Computed values

compound  symmetry  system  theory  surface energy per unit area [J/m^2]
Co2Ge3O8  C2/m  (110) surface, 14.7 Å film  GGA-PBEsol  1.08